r2SCAN run on V2C on c-BN(110) finished: specific interfacial energy = 4.09 J/m²
r2SCAN run on Ir2Si–Si(100) interface, with interfacial Mg finished: specific interfacial energy = -0.21 J/m²
r2SCAN run on ScPt3–GaN(0001) interface finished: specific interfacial energy = 1.40 J/m²
r2SCAN run on Rh2Si–Si(100) interface, with interfacial La finished: specific interfacial energy = -0.03 J/m²
r2SCAN run on Ti–O-terminated diamond(110) interface finished: specific interfacial energy = -4.92 J/m²
r2SCAN run on V–Cd2SeTe(001) interface finished: specific interfacial energy = 0.17 J/m²
r2SCAN run on K–Ge(110) interface finished: specific interfacial energy = 0.17 J/m²
r2SCAN run on ZrAl3–6H-SiC(000-1) interface finished: specific interfacial energy = 1.81 J/m²
r2SCAN run on ZrC–diamond(111) interface finished: specific interfacial energy = 3.36 J/m²
r2SCAN run on ZrCr2–H-terminated diamond(111) interface finished: specific interfacial energy = 0.96 J/m²
r2SCAN run on ZrRu–Ge(111) interface finished: specific interfacial energy = 0.55 J/m²
r2SCAN run on PdGe–AlGaN2(0001) interface finished: specific interfacial energy = 1.57 J/m²